r2SCAN gives interstitial C (C_i) diffusion in IrO2 in P4_2/mnm (at rest C takes a site of O and pushes that atom out, at the highest saddle for diffusion along [001], C next to 2 O) a minimum C-O distance of 1.32 Å, a separation of the carbon atom from the closest ideal C-neighboring iridium lattice site of 1.41 Å and a jump length of C of 0.84 Å.